DFT results

| Compound | Case | Method | Remark | Quadrupole coupling C_Q of ²H [MHz] | Field-gradient asymmetry η |
|---|---|---|---|---|---|
| amorphous oxide of Ga and Zn in the atomic ratio 5:1 | H atom (neighbours Ga at 1.58 Å (which has 3 O), Zn at 1.85 Å (4 O); nearest O at 2.45 and 2.61 Å) at interstitial H (charge -1; as H on metal; nearest metals Ga at 1.6 Å, Zn at 1.9 Å, Ga at 3.0 Å, Ga at 3.2 Å and Ga at 3.2 Å) | HSE06 on r²SCAN geometries | such values missed their lab check, which had only other elements; a learned potential made the glass; usually not the lowest form at this charge | 0.085 | 0.17 |